{"formula": "Ir2Zr2La", "sg": "I4/mmm", "case": "using the LaTa2Ir2 cell parameters", "xc": "WC", "calculated band gap [eV]": 0.0}